First-principles data

| Compound | Case | Theory | Remark | Result |
|---|---|---|---|---|
| formation of cyclo[CH2CH2CH2CHCH]* and H* from cyclo[CH2CH2CH2CH2CH]* on the Ni(111) facet | - | optB88-vdW//rev-vdW-DF2 | not checked against measurements | ΔE_rxn (species adsorbed separately) -0.50 eV |
| bare W(110) slab | reaction [C5H7O2]* + Mo(MeCp)(CO)2(NO) → [C5H7O2]Mo(MeCp)(CO)(NO)* + CO (Mo(MeCp)(CO)2(NO) = dicarbonyl(methylcyclopentadienyl)(nitrosyl)molybdenum) at a full inhibitor layer of acetylacetone (enol) (bound by Hacac → C5H7O2* + ½ H2; 2.7 per nm²), A = 1.48 nm² per cell | r2SCAN+rVV10 | not checked against measurements; the separated products may be too high | reaction energy between isolated reactants and isolated products 1.98 eV |
| loss of one H atom from adsorbed CHC to the Ru(0001) surface, leaving C2* and H*, at an oxygen precoverage of 3.9 atoms per nm² | in-plane cell area 1.02 nm² | rev-vdW-DF2 | not checked against measurements | ΔE_rxn (species adsorbed separately) 0.75 eV |
| the reaction Al(CH3)F2* → Al(CH3)F* + F* on Mo(111) | - | r2SCAN+rVV10//rev-vdW-DF2 | this method puts whole depositions too far uphill | ΔE_rxn (species adsorbed separately) 0.72 eV |